First-principles data

Formula  Case  Theory  Remark  Charge state with minimum formation energy at the InP VBM [e]  Equilibrium charge state with E_F at the conduction band edge of InP [e]
P-site vacancy close to the Al₂O₃/InP(001) interface (In-terminated substrate)  2.0 Å into InP from interface 1 (cation-terminated top (001) face of InP, in contact with Al₂O₃)  TASK  one site in one model; shallow levels aren't counted; includes a wider rearrangement of the stack  1  -1